At the PET-OMAD-S (machine-learned potential) level, SnPdCa2 (P4/mmm) shows a VRH shear modulus G of 25.02 GPa, a polycrystalline Young's modulus (Hill) of 63.80 GPa, a c11 of 74.65 GPa, a c12 of 23.73 GPa, a c13 of 38.27 GPa and a c33 of 79.05 GPa.

According to PET-MAD-S 1.6 (machine-learned potential), ordered Sr2Zn0.5Cd0.5 (Cmmm) has a VRH shear modulus G of 12.39 GPa, a polycrystalline Young's modulus (Hill) of 30.13 GPa, a Γ-point frequency of the computational cell's topmost phonon branch of 116.8 cm-1, a Poisson's ratio (Voigt–Reuss–Hill average) of 0.216, a longitudinal sound speed in the polycrystalline material of 3.023 km s⁻¹ and a polycrystalline shear wave velocity of 1.819 km s⁻¹.

According to PET-OMat-S (machine-learned potential), GaTiLaGe2 (I-4m2) has a VRH shear modulus G of 36.88 GPa, a polycrystalline Young's modulus (Hill) of 95.22 GPa, a c11 of 124.6 GPa, a c12 of 66.90 GPa, a c13 of 48.55 GPa and a c33 of 110.7 GPa.

According to DFT-PBEsol, ordered Hg0.75Zn0.25Se0.5S0.25Te0.25 (Cm) has a VRH shear modulus G of 15.96 GPa, a polycrystalline Young's modulus (Hill) of 43.45 GPa, a Γ-point frequency of the computational cell's topmost phonon branch of 268.5 cm-1, a ΔE_mix vs. R3m Hg3ZnS3Te and R3m Hg3ZnSe3Te of 2.206 meV/atom, a Poisson's ratio (Voigt–Reuss–Hill average) of 0.362 and a longitudinal sound speed in the polycrystalline material of 3.147 km s⁻¹.

According to SevenNet-l3i5 (machine-learned potential), Rb5NaO2Te (P4/mmm) has a VRH shear modulus G of 7.50 GPa, a polycrystalline Young's modulus (Hill) of 19.50 GPa, a c11 of 29.16 GPa, a c12 of 8.21 GPa, a c13 of 11.37 GPa and a c33 of 26.53 GPa.

At the DFT-PBEsol level, CaSr5GeO8 (Immm) shows a VRH shear modulus G of 58.76 GPa, a polycrystalline Young's modulus (Hill) of 147.0 GPa, a Γ-point frequency of the computational cell's topmost phonon branch of 488.9 cm-1, a ΔE_mix vs. Fm-3m Ca6GeO8 and Fm-3m Sr6GeO8 of 12.86 meV/atom, a Poisson's ratio (Voigt–Reuss–Hill average) of 0.251 and a longitudinal sound speed in the polycrystalline material of 6.136 km s⁻¹.

According to DFT-PBEsol, Al2YSc2N5 (R3m) has a VRH shear modulus G of 140.1 GPa, a polycrystalline Young's modulus (Hill) of 344.5 GPa, a c11 of 399.5 GPa, a c12 of 130.4 GPa, a c13 of 94.57 GPa and a c33 of 471.5 GPa.

At the PET-OMAD-S (machine-learned potential) level, Y2ZnSb (Amm2) shows a VRH shear modulus G of 36.54 GPa, a polycrystalline Young's modulus (Hill) of 91.86 GPa, a Poisson's ratio (Voigt–Reuss–Hill average) of 0.257, a longitudinal sound speed in the polycrystalline material of 4.256 km s⁻¹, a polycrystalline shear wave velocity of 2.434 km s⁻¹ and a Debye temperature (elastic) of 277.0 K.